DFT results

We ran r2SCAN+U on magnesium zinc chromium oxide (Mg30ZnCrO32) [P4/mmm, No. 123] and found that its phonon mean free path at 50% cumulative lattice thermal conductivity at 300 K (BTE, r2SCAN+U) is 325.3 nm and its relative weight of four-phonon processes in the scattering of heat-conducting phonons at 300 K (r2SCAN+U Boltzmann transport) is 3.9 %. When magnesium cobalt oxide (Mg15CoO16) [P4/mmm, No. 123] is calculated with r2SCAN+U, the phonon mean free path at 50% cumulative lattice thermal conductivity at 300 K (BTE, r2SCAN+U) is 178.5 nm, the relative weight of four-phonon processes in the scattering of heat-conducting phonons at 300 K (r2SCAN+U Boltzmann transport) is 5.0 % and the enhancement of lattice thermal conductivity by isotopic purification at 300 K (r2SCAN+U) is 5.5 %. We ran r2SCAN+U on MgVO2 [I41/amd] and found that its phonon mean free path at 50% cumulative lattice thermal conductivity at 300 K (BTE, r2SCAN+U) is 68.8 nm and its relative weight of four-phonon processes in the scattering of heat-conducting phonons at 300 K (r2SCAN+U Boltzmann transport) is 5.7 %. We ran r2SCAN+U on hexagonal MnO3Sc and found that its phonon mean free path at 50% cumulative lattice thermal conductivity at 300 K (BTE, r2SCAN+U) is 49.6 nm and its relative weight of four-phonon processes in the scattering of heat-conducting phonons at 300 K (r2SCAN+U Boltzmann transport) is 3.5 %. We ran r2SCAN+U on GaMoO4 [I41md] and found that its phonon mean free path at 50% cumulative lattice thermal conductivity at 300 K (BTE, r2SCAN+U) is 40.0 nm and its relative weight of four-phonon processes in the scattering of heat-conducting phonons at 300 K (r2SCAN+U Boltzmann transport) is 3.9 %. We ran r2SCAN+U on rhodonite (MnSiO3) [P-1] and found that its phonon mean free path at 50% cumulative lattice thermal conductivity at 300 K (BTE, r2SCAN+U) is 12.4 nm and its relative weight of four-phonon processes in the scattering of heat-conducting phonons at 300 K (r2SCAN+U Boltzmann transport) is 11.0 %. When Mg4VO5 [C2/m] is calculated with r2SCAN+U, the phonon mean free path at 50% cumulative lattice thermal conductivity at 300 K (BTE, r2SCAN+U) is 47.3 nm, the relative weight of four-phonon processes in the scattering of heat-conducting phonons at 300 K (r2SCAN+U Boltzmann transport) is 6.3 % and the enhancement of lattice thermal conductivity by isotopic purification at 300 K (r2SCAN+U) is 6.2 %. We ran r2SCAN+U on manganese palladium platinum oxide (MnPdPt2O6) [R3, No. 146] and found that its phonon mean free path at 50% cumulative lattice thermal conductivity at 300 K (BTE, r2SCAN+U) is 84.1 nm and its relative weight of four-phonon processes in the scattering of heat-conducting phonons at 300 K (r2SCAN+U Boltzmann transport) is 5.5 %. When Y2Cu2O5 [Pnma] is calculated with r2SCAN+U, the phonon mean free path at 50% cumulative lattice thermal conductivity at 300 K (BTE, r2SCAN+U) is 76.4 nm and the relative weight of four-phonon processes in the scattering of heat-conducting phonons at 300 K (r2SCAN+U Boltzmann transport) is 5.0 %. We ran r2SCAN+U on CmVO4 [I4_1/a, No. 88] and found that its phonon mean free path at 50% cumulative lattice thermal conductivity at 300 K (BTE, r2SCAN+U) is 48.2 nm and its relative weight of four-phonon processes in the scattering of heat-conducting phonons at 300 K (r2SCAN+U Boltzmann transport) is 3.7 %. When copper magnesium oxide (Cu5MgO8) [I-4m2, No. 119] is calculated with r2SCAN+U, the phonon mean free path at 50% cumulative lattice thermal conductivity at 300 K (BTE, r2SCAN+U) is 95.9 nm and the relative weight of four-phonon processes in the scattering of heat-conducting phonons at 300 K (r2SCAN+U Boltzmann transport) is 7.5 %. When PtVO4 [P-421m] is calculated with r2SCAN+U, the phonon mean free path at 50% cumulative lattice thermal conductivity at 300 K (BTE, r2SCAN+U) is 114.3 nm and the relative weight of four-phonon processes in the scattering of heat-conducting phonons at 300 K (r2SCAN+U Boltzmann transport) is 3.2 %. We ran r2SCAN+U on γ-CoV2O6 [P-1] and found that its phonon mean free path at 50% cumulative lattice thermal conductivity at 300 K (BTE, r2SCAN+U) is 26.0 nm and its relative weight of four-phonon processes in the scattering of heat-conducting phonons at 300 K (r2SCAN+U Boltzmann transport) is 7.1 %. We ran r2SCAN+U on zinc nickel oxide (Zn2Ni11O13) [Immm, No. 71] and found that its phonon mean free path at 50% cumulative lattice thermal conductivity at 300 K (BTE, r2SCAN+U) is 183.1 nm, its relative weight of four-phonon processes in the scattering of heat-conducting phonons at 300 K (r2SCAN+U Boltzmann transport) is 6.3 % and its enhancement of lattice thermal conductivity by isotopic purification at 300 K (r2SCAN+U) is 2.6 %. We ran r2SCAN+U on hafnium vanadium oxide (HfV3O8) [Pc, No. 7] and found that its phonon mean free path at 50% cumulative lattice thermal conductivity at 300 K (BTE, r2SCAN+U) is 8.9 nm and its relative weight of four-phonon processes in the scattering of heat-conducting phonons at 300 K (r2SCAN+U Boltzmann transport) is 7.0 %. We ran r2SCAN+U on magnesium nickel oxide (Mg7NiO8) [P4/mmm, No. 123] and found that its phonon mean free path at 50% cumulative lattice thermal conductivity at 300 K (BTE, r2SCAN+U) is 193.5 nm and its relative weight of four-phonon processes in the scattering of heat-conducting phonons at 300 K (r2SCAN+U Boltzmann transport) is 5.0 %. When lithium iron fluoride (LiFe2F7) [P2_1/c, No. 14] is calculated with r2SCAN+U, the phonon mean free path at 50% cumulative lattice thermal conductivity at 300 K (BTE, r2SCAN+U) is 13.2 nm and the relative weight of four-phonon processes in the scattering of heat-conducting phonons at 300 K (r2SCAN+U Boltzmann transport) is 11.8 %. We ran r2SCAN+U on strontium nickel oxide (Sr6Ni5O15) [R-3, No. 148] and found that its phonon mean free path at 50% cumulative lattice thermal conductivity at 300 K (BTE, r2SCAN+U) is 21.4 nm and its relative weight of four-phonon processes in the scattering of heat-conducting phonons at 300 K (r2SCAN+U Boltzmann transport) is 15.5 %. When orthorhombic CuO2Sr is calculated with r2SCAN+U, the phonon mean free path at 50% cumulative lattice thermal conductivity at 300 K (BTE, r2SCAN+U) is 30.8 nm and the relative weight of four-phonon processes in the scattering of heat-conducting phonons at 300 K (r2SCAN+U Boltzmann transport) is 5.2 %. When nickel platinum oxide (NiPtO3) [Pna2_1, No. 33] is calculated with r2SCAN+U, the phonon mean free path at 50% cumulative lattice thermal conductivity at 300 K (BTE, r2SCAN+U) is 116.5 nm and the relative weight of four-phonon processes in the scattering of heat-conducting phonons at 300 K (r2SCAN+U Boltzmann transport) is 2.3 %. When AlTiB2O6 [C2/c] is calculated with r2SCAN+U, the phonon mean free path at 50% cumulative lattice thermal conductivity at 300 K (BTE, r2SCAN+U) is 62.9 nm, the relative weight of four-phonon processes in the scattering of heat-conducting phonons at 300 K (r2SCAN+U Boltzmann transport) is 3.2 % and the lattice heat conductivity per unit linear thermal expansivity λ_lat/α (r2SCAN+U, 300 K) is 2.55 MW/m. When LaNiO4 [P-1, No. 2] is calculated with r2SCAN+U, the phonon mean free path at 50% cumulative lattice thermal conductivity at 300 K (BTE, r2SCAN+U) is 19.7 nm, the relative weight of four-phonon processes in the scattering of heat-conducting phonons at 300 K (r2SCAN+U Boltzmann transport) is 6.9 % and the fraction of bulk lattice thermal conductivity retained at a grain size of 50 nm (300 K, r2SCAN+U) is 63 %.